First-principles data

Within HSE06, tetragonal WPt4 in I4/m is found to have a density of states within about 0.2 eV of the Fermi level of 0.586 states/eV per atom. Within LDA, hexagonal BaRh3Zn2 in P6/mmm ((0001) in-plane biaxial strain of -2.4%) (remark: doubtful: the average over energy may be far from the value at the Fermi level itself, and can even change the other way) is found to have a density of states within about 0.2 eV of the Fermi level of 1.093 states/eV per atom. hexagonal Ni7Sn in P-6m2 ((0001) in-plane biaxial strain of -3.6%) was studied in r2SCAN, where its density of states within about 0.2 eV of the Fermi level equals 1.115 states/eV per atom, its spin polarisation near the Fermi level equals -63.08 %, its largest spin moment on one atom equals 0.682 μB, its energy relative to the unstrained cell equals 38.74 meV/atom and its mean in-plane stress, positive in tension equals -16.18 GPa. Within r2SCAN, orthorhombic Nb6Cr2Sn in Imm2 ((001) in-plane biaxial strain of +3%, no out-of-plane cell relaxation) is found to have a density of states within about 0.2 eV of the Fermi level of 1.019 states/eV per atom, an energy relative to the unstrained cell of 33.12 meV/atom and a mean in-plane stress, positive in tension of 10.23 GPa.